r2SCAN+rVV10 run on (100) OSrTeZn surface (Cmc2_1), t_film = 8.5 Å finished: ionization potential (IP) = 5.10 eV
r²SCAN run on (101) Ag2Cu surface (P4/nmm), t_film = 8.2 Å finished: surface energy γ = 1.15 J/m²
PBEsol run on HfPd8Al2 (Immm), (001) surface, 18.2 Å film finished: work function Φ = 4.81 eV
HSE06 run on ZrTi2C3 (I4/mmm) finished: density of states within about 0.4 eV of the Fermi energy = 0.101 states/eV per atom